Computed values

With r2SCAN+rVV10 shifted to the HSE06 gap, we obtain for K3Na3PbCl8 [R-3m] a direct absorption onset at α = 1 μm⁻¹ of 5.27 eV, a calculated blueshift of the absorption onset from the bandgap of 0.28 eV, a direct absorption onset at α = 10 μm⁻¹ of 5.37 eV, a linear absorption coefficient (direct transitions, 589 nm) of 0.00 per μm and a theoretical maximum power conversion efficiency of a 0.5 μm thick solar cell from direct absorption of 0.0 %.
With r2SCAN+rVV10, we obtain for As₄Te₃ [R-3m, #166] an As–As nearest-neighbor distance of 2.60 Å and a nearest-neighbour As–Te distance of 2.80 Å.